Simulation summary

[r²SCAN+rVV10] PbSe2Sn (Cmmm, orthorhombic): enthalpy of formation = -0.55 eV/atom
[LDA] Tl2BiAsTe4 (P2/m), Si substituting for As, 1 in 4: substitutional energy = 0.51 eV
[r2SCAN] ordered W0.25Mo0.75STe (P-6m2, hexagonal), Br at the S position (Br_S) (next to 3 Mo), on 1 of 16 sublattice sites (remark: doubtful): total spin magnetic moment of the cell = 0.247 μ_B, largest local magnetic moment (spin contribution) = 0.084 μ_B
[HSE06] AuPtRhTi (I-4m2, tetragonal), Li at the Au position (Li_Au), on 1 of 8 sublattice sites: substitutional energy = -0.54 eV
[SOGGA] La2Pd6SnGe (C2/m) (remark: doubtful: it relaxed to a cell whose proportions differ from the given one's by over 8%): enthalpy of formation = -0.68 eV/atom
[PBEsol] AuInZr (11-20) (P63mc, hexagonal), film thickness 9.1 Å: workfunction = 4.53 eV
[HSE06] GeSi2 (Fmmm, orthorhombic), neutral Ge-site vacancy (V_Ge) (next to 4 Si), 60-site supercell, μ_Si at the Si-rich limit (remark: doubtful: it includes the strain energy of another functional's geometry): formation energy E_f = 4.28 eV
[LDA] NaMg7C12 (C2/m), close pair (remark: doubtful: it includes the strain energy of another functional's geometry): pair interaction energy (negative = attractive) = 0.104 eV